Computed values

r2SCAN gives a (010) slab of Pd2YbSi (space group Pnma) (3.4 Å slab) a surface energy of 1.59 J/m². r2SCAN gives the (010) surface of HgSn3SbAs (space group P21/m) (8.2 Å film) a surface energy of 0.34 J/m². PBEsol gives a (100) slab of Si4CGe3 (space group I-42m) (13.1 Å slab) a surface energy of 1.39 J/m². r2SCAN gives a (110) slab of BiAlNi2Ti2 (space group I-42d) (4.1 Å slab) a surface energy of 1.70 J/m². PBEsol+U gives a (110) slab of ZnCaP (space group C2/m) (11.2 Å slab) (remark: doubtful: it includes the strain energy of another functional's geometry) a surface energy of 1.13 J/m². r2SCAN gives the (010) surface of PtNi3Si4 (space group P21/m) (8.5 Å film) a surface energy of 1.83 J/m². MACE-MPA-0+D3(BJ) (machine-learned potential) predicts that a (101) slab of PbCaBa (space group P4/nmm) (8.9 Å slab) has a surface energy of 0.78 J/m². r2SCAN gives a (10-10) slab of InCu (space group P6/mmm) (6.1 Å slab) a surface energy of 0.98 J/m².